With r2SCAN+rVV10, we obtain for francisite-type BiCu₃O₂(SeO₃)₂I an effective hole mass parallel to a of 0.75 m₀, a hole effective mass along the b axis of 2.2 m₀ and a hole mass parallel to the c-axis of 5.2 m₀.
Calculations on tetragonal GaCrAsO₆ [P4₂nm, no. 102] with r2SCAN+U yield an in-plane (ab) hole effective mass of 2.1 m₀ and a hole mass parallel to the c-axis of 2.8 m₀.
Calculations on Ge2SiF8 [C2/m] with r2SCAN+rVV10 yield a hole effective mass along the b axis of 1.8 m₀, a hole effective mass at 9° from the normal to the ab plane of 6.4 m₀ and a hole band mass in a direction inclined at 9° to [100] of 33 m₀.
Calculations on triclinic C₁₂H₁₄MnN₄O₁₄ [P1̄, no. 2] with r2SCAN+U+rVV10 yield a hole effective mass mh* at 20° to the [110] axis of 13 m₀ and a hole effective mass mh* at 19° to the [11̄0] axis of 48 m₀.
Calculations on rhombohedral SrAl₂Sb₂O₇ [R32, no. 155] with r2SCAN meta-GGA yield an in-plane (ab) hole effective mass of 4.6 m₀ and a hole mass parallel to the c-axis of 1.2 m₀.
With r2SCAN+rVV10, we obtain for rhombohedral Cs-Rb-Au-Bi compound Cs₂RbAu₃Bi₂ [R3̄m, no. 166] an in-plane (ab) hole effective mass of 0.68 m₀ and a hole mass parallel to the c-axis of 0.50 m₀.
Calculations on monoclinic PbTcF₆ (lead technetium fluoride) [C2/m, no. 12] with r2SCAN meta-GGA yield a hole band mass in a direction inclined at 4° to [100] of 11 m₀ and a hole effective mass along the b axis of 20 m₀.
With r2SCAN meta-GGA, we obtain for rhombohedral RbNa₂InF₆ (rubidium sodium indium fluoride) [R3, no. 146] an in-plane (ab) hole effective mass of 14 m₀.